According to HSE06 hybrid DFT, interstitial oxygen (Oᵢ) in polar orthorhombic HfO₂ in Pca2₁ (charge -1, spin 1/2, about C1 symmetry, nucleus: Hf with 8 O at 2.05 to 2.32 Å, 4.31 Å from the atom with the most spin) (remark: this charge is never the stable one; the electron may be partly the host's own; the isotropic part lacks core polarization) has a ¹⁷⁷Hf principal hyperfine coupling constant (smallest in magnitude) of 5.89 MHz, a hafnium-177 hyperfine interaction tensor eigenvalue with the middle absolute value of 5.99 MHz and a ¹⁷⁷Hf A-tensor eigenvalue of largest magnitude of 17.8 MHz.